Calculated properties

An ordered monolayer of the sulfonic acid C12H26O3S (R-SO3H → RSO3* + H*, R = dodecyl, H* on a surface anion) on bare AlN(10-10) (3.24 molecules per nm², 1 per cell) was studied in optB88-vdW on rev-vdW-DF2 geometries (remark: not checked against measurements), where its reaction energy per molecule (from the uncoated surface and the gas, negative if favourable) equals -6.39 eV.
An ordered monolayer of the alcohol C18H38O (R-OH → RO* + H*, R = octadecyl, H* on a surface anion) on bare β-Ga2O3(010) (4.37 molecules per nm², 3 per cell) was studied in r²SCAN+rVV10 on rev-vdW-DF2 geometries (remark: not checked against measurements; the uncoated surface has a lower, rebuilt form), where its reaction energy per molecule (from the uncoated surface and the gas, negative if favourable) equals -3.41 eV.
Within BEEF-vdW on rev-vdW-DF2 geometries, an ordered monolayer of the thiol C4H10S (R-SH → RS* + ½ H2, R = butyl) on bare tetragonal W2N(001), of the β-Mo2N type (3.64 molecules per nm², 2 per cell) (remark: not checked against measurements; the uncoated surface has a lower, rebuilt form) is found to have a reaction energy per molecule (from the uncoated surface and the gas, negative if favourable) of -2.15 eV.
An ordered monolayer of the aminosilane C10H16F9NSi (O-H* + R-SiMe2(NMe2) → O-SiMe2R* + HNMe2, R = 1H,1H,2H,2H-perfluorohexyl) on hydroxylated α-Al2O3(0001), with 15.3 bridging OH per nm² (3.41 molecules per nm², 2 per cell) was studied in optB88-vdW on rev-vdW-DF2 geometries (remark: not checked against measurements), where its reaction energy per molecule (from the uncoated surface and the gas, negative if favourable) equals 0.21 eV.
An ordered monolayer of the thiol C11H24OS (R-SH → RS* + H*, R = 11-hydroxyundecyl, H* on a surface anion) on wurtzite ZnO, clean (10-10) surface (1-molecule cell, 2.98 molecules/nm²) was studied in optB88-vdW on rev-vdW-DF2 geometries (remark: not checked against measurements), where its reaction energy per molecule (from the uncoated surface and the gas, negative if favourable) equals -3.24 eV.
Within rev-vdW-DF2, an ordered monolayer of the sulfonic acid C18H38O3S (R-SO3H → RSO3* + H*, R = octadecyl, H* on a surface anion) on bare rutile GeO2(110) (4.2 molecules per nm², 3 per cell) (remark: not checked against measurements; sensitive to the slab's thickness; not every molecule is bonded to the surface; protons moved, so the layer isn't quite the equation's product) is found to have a reaction energy per molecule (from the uncoated surface and the gas, negative if favourable) of -3.25 eV and a reaction energy per area (from the uncoated surface and the gas, negative if favourable) of -13.7 eV/nm².
Within r²SCAN+rVV10 on rev-vdW-DF2 geometries, an ordered monolayer of the alkene C12H7F17 (Si-H* + R-CH=CH2 → Si-CH2CH2R*, R = 1H,1H,2H,2H-perfluorodecyl) on hydrogen-terminated silicon (110) surface with a single hydrogen atom on every outermost silicon atom (2-molecule cell, 3.19 molecules/nm²) (remark: not checked against measurements) is found to have a reaction energy per molecule (from the uncoated surface and the gas, negative if favourable) of -2.28 eV.
Within BEEF-vdW on rev-vdW-DF2 geometries, an ordered monolayer of the alcohol C10H5F17O (R-OH → RO* + H*, R = 1H,1H,2H,2H-perfluorodecyl, H* on a surface anion) on bare monoclinic ZrO2(-111) (2.25 molecules per nm², 1 per cell) (remark: not checked against measurements) is found to have a reaction energy per molecule (from the uncoated surface and the gas, negative if favourable) of -1.86 eV.
An ordered monolayer of the phosphonic acid C6H7O3P (R-PO(OH)2 → RPO3* + H2, R = phenyl) on bare Ni(111) (3.21 molecules per nm², 1 per cell) was studied in rev-vdW-DF2 (remark: not checked against measurements), where its reaction energy per molecule (from the uncoated surface and the gas, negative if favourable) equals -1.05 eV, its reaction energy per area (from the uncoated surface and the gas, negative if favourable) equals -3.4 eV/nm² and its work function of the uncoated surface equals 5.36 eV.
An ordered monolayer of the thiol C18H38S (R-SH → RS* + ½ H2, R = octadecyl) on clean Cu(110) (1-molecule cell, 3.72 molecules/nm²) was studied in BEEF-vdW on rev-vdW-DF2 geometries (remark: not checked against measurements; without the metal adatoms that real thiolates bind; a thicker slab binds a little more weakly), where its reaction energy per molecule (from the uncoated surface and the gas, negative if favourable) equals -2.37 eV.
An ordered monolayer of the carboxylic acid C19H38O2 (R-COOH → RCOO* + ½ H2, R = octadecyl) on clean Co(0001) (2-molecule cell, 5.44 molecules/nm²) was studied in r²SCAN+rVV10 on rev-vdW-DF2 geometries (remark: not checked against measurements), where its reaction energy per molecule (from the uncoated surface and the gas, negative if favourable) equals -2.59 eV and its work function of the uncoated surface equals 5.12 eV.
Within rev-vdW-DF2, an ordered monolayer of the phosphonic acid C6H6F9O3P (R-PO(OH)2 → RPO3H* + ½ H2, R = 1H,1H,2H,2H-perfluorohexyl) on clean Al(111) (1-molecule cell, 2.42 molecules/nm²) (remark: not checked against measurements; a thicker slab binds a little more weakly) is found to have a reaction energy per molecule (from the uncoated surface and the gas, negative if favourable) of -2.81 eV and a reaction energy per area (from the uncoated surface and the gas, negative if favourable) of -6.8 eV/nm².
An ordered monolayer of the thiol C2H6S (R-SH → RS* + ½ H2, R = ethyl) on bare Pt(111) (5 molecules per nm², 1 per cell) was studied in r²SCAN+rVV10 on rev-vdW-DF2 geometries (remark: not checked against measurements), where its reaction energy per molecule (from the uncoated surface and the gas, negative if favourable) equals -1.72 eV and its work function of the uncoated surface equals 5.84 eV.
An ordered monolayer of the carboxylic acid C7H6O2 (R-COOH → RCOO* + H*, R = phenyl, H* on a surface anion) on clean h-La2O3(0001) surface (2-molecule cell, 2.99 molecules/nm²) was studied in rev-vdW-DF2 (remark: not checked against measurements; includes a rearrangement of the surface), where its reaction energy per molecule (from the uncoated surface and the gas, negative if favourable) equals -2.18 eV and its reaction energy per area (from the uncoated surface and the gas, negative if favourable) equals -6.5 eV/nm².
An ordered monolayer of the carboxylic acid C12H22O2 (R-COOH → RCOO* + ½ H2, R = undec-10-enyl) on bare Ag(111) (4.63 molecules per nm², 1 per cell) was studied in r²SCAN+rVV10 on rev-vdW-DF2 geometries (remark: not checked against measurements), where its reaction energy per molecule (from the uncoated surface and the gas, negative if favourable) equals -1.27 eV and its work function of the uncoated surface equals 4.53 eV.
An ordered monolayer of the thiol C12H10S (R-SH → RS* + H*, R = biphenyl-4-yl, H* on a surface anion) on pristine GaN(10-10) (1-molecule cell, 3.04 molecules/nm²) was studied in optB88-vdW on rev-vdW-DF2 geometries (remark: not checked against measurements), where its reaction energy per molecule (from the uncoated surface and the gas, negative if favourable) equals -3.73 eV.